Computed values

Within r2SCAN+rVV10, Mn$_{2}$NBr [R$\bar{3}$m, no. 166] is found to have a theoretical density of 5.72 g/cm3 and an E$_{coh}$ of 3.95 eV atom⁻¹.